We ran DFT-PBE on TaMoRe2 (P2/m) and found that its N(E) within ~0.2 eV of E_F is 0.793 states/eV per atom and its ⟨v_F⟩ is 5.302 10⁵ m/s.
When zirconium tin sulfide (ZrSn3S8) (C2/m) (+1% axial strain in the [010] direction) is calculated with PBE+D3(BJ), the unit cell dimension a is 23.80 Å, the b lattice parameter is 3.692 Å, the unit-cell edge length c is 6.354 Å, the ρ is 4.321 g/cm^3, the average nearest-neighbour interatomic distance is 2.574 Å and the minimum first-shell distance around S is 2.563 Å.
We ran DFT-PBE on tin silicide (SnSi4) (Imma) and found that its cell volume per atom is 23 Å³ per atom.
We ran DFT-PBE on Ag2PdO2 (Immm) (+3.6% biaxial strain in the (001) plane) and found that its E(ε) − E(0) is 17.27 meV per atom and its mean in-plane stress (negative in compression) is 5.339 GPa.
When an ultrathin sheet of molybdenum sulfide (MoS2) is calculated with PW91, the VBM depth below vacuum is 5.8 eV.
When lead cadmium telluride (PbCdTe2) (Cm) is calculated with DFT-PBEsol, the mean first-shell distance ⟨R⟩ for the Te site is 2.933 Å.
We ran DFT-PBE on TiW intermetallic (Cmmm) (biaxially strained by +2% in the (001) plane) (remark: without LO-TO splitting) and found that its highest-frequency Γ mode without LO–TO splitting is 220 cm-1.
When ZrVS2Se2 (Pm) (+2% axial strain in the [001] direction) is calculated with DFT (LDA), the N(E) within ~0.2 eV of E_F is 0.598 states/eV per atom, the spin polarization P close to the Fermi level is 51.65 % and the maximum site-projected spin moment is 0.843 μ_B.
When zirconium titanium vanadium silicide (ZrTiVSi3) (Amm2) (strained +0.75% in shear between [001] and [010]) is calculated with DFT-r2SCAN, the N(E) within ~0.2 eV of E_F is 0.417 states/eV per atom, the E(ε) − E(0) is 0.305 meV per atom and the shear stress is 0.845 GPa.
We ran PET-OMat-S (machine-learned potential) on PtIrGeSi (P4mm) and found that its compression modulus is 183 GPa.
We ran SCAN on L12 Pt3Al (+1.5% axial strain in the [110] direction) and found that its N(E) within ~0.2 eV of E_F is 0.539 states/eV per atom and its ⟨v_F⟩ is 3.987 10⁵ m/s.
When Be3Ga intermetallic (P-6m2) is calculated with DFT-PBEsol, the heat of formation is 0.3 eV/atom.